DFT results

crystal  case  functional  remark  ΔG_rxn (25 °C, each gas at 1 bar) [eV]  ΔG_rxn (400 °C, each gas at 1 bar) [eV]  ΔG_rxn (900 °C, each gas at 1 bar) [eV]
amorphous La2Si2O7  reaction La-O + NH3 → La-NH2 + H-O of one molecule with one La-O bond, at one 2.16 Å bond picked for a low transition state and for a low product, with the attacked La bonded to 6 O, and the leaving O to 3 La at angles of 127° and 138° to the bond  r²SCAN+rVV10  this method missed its lab check on reaction energies; a learned potential made the glass; other bonds change too; the search is unsure in glasses with a metal; the attacked bond doesn't fully break  0.11  0.69  1.41
P2O5-SiO2 glass with an atomic ratio Si:P of 8:1 (model composition Si32P4O74)  reaction P-O + CH3OH → P-OCH3 + H-O of one molecule with one P-O bond, single site picked for low TS energy, d(P–O) = 1.59 Å, attacked P coordination 4 O, leaving O coordination 1 P + 1 Si, ∠P–O–Si = 136°  r²SCAN+rVV10  this method missed its lab check on reaction energies; the glass is a bond-switching model  -0.23  0.45  1.30
amorphous InGaZnO4  reaction In-O + H2 → In-H + H-O of one molecule with one In-O bond, at one 2.18 Å bond picked as typical, with the attacked In bonded to 5 O, and the leaving O to 1 Ga, 1 Zn and 1 In at angles of 114° and 126° to the bond  r²SCAN+rVV10  this method missed its lab check on reaction energies; a learned potential made the glass; other bonds change too; the search is unsure in glasses with a metal; reducing the cations instead may be far more favourable  1.62  2.12  2.77
amorphous CaMgSi2O6  reaction Si-O + HF → Si-F + H-O of one molecule with one Si-O bond, at one 1.6 Å bond picked for a low transition state, with the attacked Si bonded to 4 O, and the leaving O to 1 Si and 2 Ca at angles of 94° and 134° to the bond  r²SCAN+rVV10  this method missed its lab check on reaction energies; a learned potential made the glass; other bonds change too; the search is unsure in glasses with a metal; the attacked bond doesn't fully break  -0.02  0.57  1.33
Ga2O3 in the amorphous state  reaction Ga-O + HCl → Ga-Cl + H-O of one molecule with one Ga-O bond, for one representative 2.01 Å Ga–O bond, attacked Ga coordinated by 6 O, leaving O by 3 Ga, at 107° and 131° to the breaking bond  r²SCAN+rVV10  this method missed its lab check on reaction energies; a learned potential made the glass; other bonds change too; the search is unsure in glasses with a metal; the molecule falls apart with no barrier  1.31  1.93  2.71
amorphous SiCN:H dielectric whose H atomic fraction is 21% (represented by Si46N32C26H28)  reaction Si-N + H2 → Si-H + H-N of one molecule with one Si-N bond, for one representative 1.79 Å Si–N bond, attacked Si coordinated by 4 N, leaving N by 3 Si, at 115° and 124° to the breaking bond  r²SCAN+rVV10  this method missed its lab check on reaction energies; the glass is a bond-switching model; this glass's gap and easiest reactions may be those of defects  2.07  2.57  3.25
amorphous Al2SiO5  reaction Al-O + NH3 → Al-NH2 + H-O of one molecule with one Al-O bond, at one 1.7 Å bond picked for a low transition state, with the attacked Al bonded to 4 O, and the leaving O to 2 Al at an angle of 126° to the bond  r²SCAN+rVV10  this method missed its lab check on reaction energies; a learned potential made the glass; other bonds change too; the search is unsure in glasses with a metal; the attacked bond doesn't fully break  -0.36  0.30  1.13
TiO2 in the amorphous state  reaction Ti-O + CH3OH → Ti-OCH3 + H-O of one molecule with one Ti-O bond, for one 1.84 Å Ti–O bond chosen for its low-energy transition state, attacked Ti coordinated by 6 O, leaving O by 2 Ti, Ti–O–Ti angle 101°  r²SCAN+rVV10  this method missed its lab check on reaction energies; a learned potential made the glass; other bonds change too; the search is unsure in glasses with a metal; includes a lasting rearrangement of the glass  0.66  1.41  2.37
amorphous Al3O3N  reaction Al-N + HCl → Al-Cl + H-N of one molecule with one Al-N bond, at one 1.97 Å bond picked as typical, with the attacked Al bonded to 3 O and 2 N, and the leaving N to 4 Al at angles of 88°, 98° and 124° to the bond  r²SCAN+rVV10  this method missed its lab check on reaction energies; a learned potential made the glass; other bonds change too; the search is unsure in glasses with a metal; the molecule falls apart with no barrier  2.63  3.25  4.06